Calculated properties

compound, space group, case, method, remark, Cl 2p core-level shift with respect to Cl_O in the +1 charge state [eV]
monoclinic ZrO2, P21/c, "Cl on O's site next to a vacancy of Zr, charge -1, on the O site with 3 Zr at 2.05 to 2.16 Å, atom: Cl with 1 O at 1.67 Å and 2 Zr at 2.94 to 3.25 Å, part of the defect", HSE06 ΔSCF on r2SCAN geometries, "such values missed their lab check, which had only other elements", 0.87